Within DFT (r2SCAN), L12 ScGa3 (Pm-3m) is found to have an elastic shear modulus of 40 GPa and an E-modulus of 103 GPa. PbTi3O7 (P21/m) was studied in DFT (r2SCAN), where its elastic shear modulus equals 73 GPa and its E-modulus equals 189 GPa. Within DFT (r2SCAN), Ga2 Ge1 S1 (I$\bar{4}$2d, no. 122) is found to have an elastic shear modulus of 38 GPa and an E-modulus of 96 GPa. Within DFT (r2SCAN), Sc2MoC2Cl (P63/mmc) is found to have an elastic shear modulus of 82 GPa and an E-modulus of 205 GPa.